DFT results

At the r2SCAN level, the V_Ir (q = 0) defect in Ir1 Mo1 Si1 in Pnma (periodic cell with 24 atoms) shows a mean outward shift of the defect site's first shell of neighbours of -0.170 Å and a largest shift of a host atom of 0.269 Å.
According to r2SCAN, the Br_O defect (5-fold site) in La1 O3 V1 in Pnma (substituted fraction x = 1/24) (remark: not the ground state) has a substitution energy of 5.83 eV.
At the r2SCAN level, the (10-11) facet of Na2 P2 Th1 in P-3m1 (10.1 Å thick film) shows an ionization energy of 3.60 eV.
At the AM05 level, Ti2PdSi2 in C2/m shows a density of states within about 0.4 eV of the Fermi level of 0.625 states/eV per atom.